With PBEsol + Kubo-Greenwood, we obtain for N lattice sites left vacant at random in tantalum nitride TaN (space group P-6m2) (5.9 defects per 100 lattice sites, i.e. 12% of the N sublattice, static lattice, directionally averaged) (remark: not checked against measurements; over 15% unsure, as the sampled cells differ; unreliable and perhaps mostly an artifact, as the method gives even the perfect crystal a sizable resistivity; the host has few or slow carriers, so it may be off severalfold) a ρ_res of 670 μΩ cm and a specific residual resistivity of the defects ρ0/c of 110 μΩ cm per % of sites.
With PBEsol + Kubo-Greenwood, we obtain for randomly distributed substitutional Fe on Si sites in iron silicide FeSi2 (space group P4/mmm) (defect site fraction 6.2/100 overall, 9% on Si sites, FM initial guess, static ions, mean over x, y and z, σ = σ_↑ + σ_↓) (remark: not checked against measurements; spin mixing could raise it; the true value may be far higher, owing to localization; the host has few or slow carriers, so it may be off severalfold; functionals differ widely on it) a ρ_res of 299 μΩ cm and a specific residual resistivity of the defects ρ0/c of 48 μΩ cm per % of sites.